Simulation summary

Q: What does HSE06-D3(BJ)//r2SCAN+rVV10 give for tricarbonyl(1,3-cyclohexadiene)ruthenium adsorbed on a full inhibitor layer of bis(dimethylamino)dimethylsilane (bound by SiMe2(NMe2)2 + H* → SiC4H12N* + C2H7N; 2.1 per nm²), less one molecule per cell, on amorphous SiO2 with 4.1 OH per 100 Å² of surface (in-plane cell area 1.45 nm²) (remark: not checked against measurements; one patch of a glass that a learned potential made; the reference layer relaxed to a lower form; the slab has a lower form)?
A: The molecular adsorption energy, E(surface + molecule) − E(surface) − E(molecule) is -0.75 eV.

Q: What does rev-vdW-DF2//r2SCAN+rVV10 give for HfI4 adsorbed on a full inhibitor layer of (dimethylamino)trimethylsilane (bound by SiMe3(NMe2) → SiC5H14N* + ½ H2; 1.9 per nm²) on pristine Ru(0001) (in-plane cell area 1.57 nm²) (remark: not checked against measurements)?
A: The molecular adsorption energy, E(surface + molecule) − E(surface) − E(molecule) is -0.38 eV.

Task: estimate the rev-vdW-DF2//r2SCAN+rVV10 result for tricarbonyl(trimethylenemethane)ruthenium adsorbed on a full inhibitor layer of (dimethylamino)trimethylsilane (bound by SiMe3(NMe2) → SiC5H14N* + ½ H2; 2.0 per nm²), less one molecule per cell, on bare W(110) (1.48 nm² cell) (remark: not checked against measurements).
Answer: molecular adsorption energy, E(surface + molecule) − E(surface) − E(molecule) -4.67 eV

Q: What does r2SCAN+rVV10 give for Mo(CO)6 adsorbed on a full inhibitor layer of trichloro(propyl)silane (bound by Si(nPr)Cl3 + H* → SiC3H7Cl2* + HCl; 2.6 per nm²), less one molecule per cell, on a-Si3N4 with 4.3 NH2/nm² and 4.3 NH/nm² (in-plane cell area 1.16 nm²) (remark: not checked against measurements; one patch of a glass that a learned potential made; the slab has a lower form)?
A: The molecular adsorption energy, E(surface + molecule) − E(surface) − E(molecule) is -0.53 eV.